DFT results

trigonal NiP$_{2}$Si (11-20) (P3m1), slab thickness = 3.4 Å / TASK / work function: 5.08 eV
monoclinic BiGe$_{4}$S$_{4}$Sb$_{3}$Te$_{6}$ (Cm) / r2SCAN+rVV10 (remark: doubtful: it includes the strain energy of another functional's geometry) / energy of mixing from Ge2Bi2S2Te3 and Ge2Sb2S2Te3 in the R3m structure: 3.583 meV/atom
triclinic Ca$_{2}$In$_{4}$NO$_{7}$ (P1), intermediate pair configuration / HSE (remark: doubtful: it includes the strain energy of another functional's geometry) / interaction energy of the pair (negative for attraction): 0.064 eV
tetragonal IrMgZn$_{2}$ (I-4m2), substitutional gold on the magnesium site, 1 out of 9 / r²SCAN / lattice constant a: 3.768 Å / lattice constant c: 8.156 Å / mean distance from the doped site to its 12 nearest neighbours: 2.755 Å / change in volume per atom: 0.326 %
ScAlV2O8 (I-4m2) / GGA-PBEsol / mean electron mass: 1.26 m_e
hafnium diselenide (HfSe$_{2}$), substitutional tellurium on the selenium site in a sheet, 1 out of 32 / HSE / electron affinity: 4.77 eV
D019 WIr3 (P63/mmc), Lu substituting for W, 1 in 6 / optB86b-vdW (remark: doubtful: it includes the strain energy of another functional's geometry) / substitution energy: -1.18 eV
Co4PdNi (P-6m2), (11-20) surface, 3.8 Å film / r²SCAN / net moment: 1.52 μB/atom
monoclinic S$_{6}$Se$_{2}$Sn$_{3}$V (P2/m), substitutional indium on the tin site (site 2 of 3), 1 out of 6 / PBEsol+DMFT / largest lasting moment of a d shell in the paramagnet: 0.686 μB / largest instantaneous moment of a d shell: 1.852 μB
hexagonal CuKSe (P6$_{3}$/mmc), substitutional arsenic on the selenium site, 1 out of 8 / r²SCAN / substitution energy: 1.37 eV
LaAt3 (Cmcm) / HSE06+D3(BJ) / calculated smallest direct gap: 2.403 eV / hole mass (harmonic mean over directions): 0.441 m_e
tetragonal Au$_{2}$HfN$_{2}$Zr$_{5}$ (I4/mmm) / r²SCAN (remark: doubtful: the cell and its end members may not have kept one structure) / energy of mixing from Hf3AuN and Zr3AuN in the Pm-3m structure: -1.673 meV/atom
monoclinic S$_{3}$Se$_{2}$TeZn$_{6}$ (Cm), substitutional antimony on the sulfur site (site 2 of 3), 1 out of 9 / MACE-MPA-0+D3(BJ) (machine-learned potential) / substitution energy: 2.45 eV
Pt8Te (I4/mmm) / mBEEF (remark: doubtful: it includes the strain energy of another functional's geometry) / energy of formation: 0.02 eV/atom
tetragonal Nb$_{6}$RhW (I4/mmm), substitutional platinum on the rhodium site, 1 out of 4 / GGA-PBEsol / density of states within about 0.4 eV of the Fermi level: 0.789 states/eV per atom
triclinic AlGa$_{3}$La$_{3}$ (P-1), neutral lanthanum vacancy (next to 2 Al, 6 Ga and 4 La), 28-atom supercell / r²SCAN / mean outward shift of the defect site's first shell of neighbours: 0.015 Å / largest shift of a host atom: 0.266 Å